DFT results

## triclinic Zr2TaSe6 (space group No. 2), Sb_Se center (next to 2 Ta and 1 Zr), 1 in every 24 substituted
SOGGA11 results
density of states within about 0.4 eV of the Fermi energy: 0.312 states/eV per atom

## In4GeS3 (space group I4/mmm), neutral In vacancy (next to 2 Ge and 4 S), 32-atom cell
PBEsol results
density of states within about 0.4 eV of the Fermi energy: 0.235 states/eV per atom

## tetragonal Mg3HfZr12 (space group No. 123), neutral v_Zr center (site 4 of 5), 32-atom simulation cell
PBEsol results
density of states within about 0.4 eV of the Fermi energy: 1.170 states/eV per atom

## tetragonal Sc2MoCr (space group No. 99), neutral v_Mo center, 32-atom simulation cell
r²SCAN+rVV10 results
density of states within about 0.4 eV of the Fermi energy: 0.999 states/eV per atom

## tetragonal ScCu4P2 (space group No. 136), neutral Cu_Sc center, 28-atom simulation cell
HISS results
density of states within about 0.4 eV of the Fermi energy: 0.170 states/eV per atom

## tetragonal Ti2TaSn (space group No. 131), Zr_Ti center, 1 in every 16 substituted
HSE06 results
density of states within about 0.4 eV of the Fermi energy: 1.096 states/eV per atom

## rhombohedral BiRu2AlO6 (space group No. 146)
MS0 results
density of states within about 0.4 eV of the Fermi energy: 0.324 states/eV per atom
spin polarisation in the vicinity of the Fermi level: -86.81 %
highest spin magnetic moment among all atomic sites: 0.898 Bohr magnetons

## Ca2Pt3InAl4 (space group P-4m2)
LDA results
density of states within about 0.4 eV of the Fermi energy: 0.477 states/eV per atom

## tetragonal Sr2MnPt3Si4 (space group No. 115), Ga_Si center (site 3 of 3), Ga doping level: 6.25%
HSE06 results
density of states within about 0.4 eV of the Fermi energy: 0.360 states/eV per atom
spin polarisation in the vicinity of the Fermi level: 5.03 %
total spin magnetic moment of the cell: 15.32 Bohr magnetons
highest spin magnetic moment among all atomic sites: 4.160 Bohr magnetons

## rhombohedral Ca3Au4 (space group No. 148)
HSE06 results
density of states within about 0.4 eV of the Fermi energy: 0.354 states/eV per atom

## LaY4Al5 (space group P4/mmm), neutral Y-on-Al antisite (14-fold site), 40-atom cell
LDA results
density of states within about 0.4 eV of the Fermi energy: 0.628 states/eV per atom

## orthorhombic CaIrPtSi2 (space group No. 67)
LDA results
density of states within about 0.4 eV of the Fermi energy: 0.366 states/eV per atom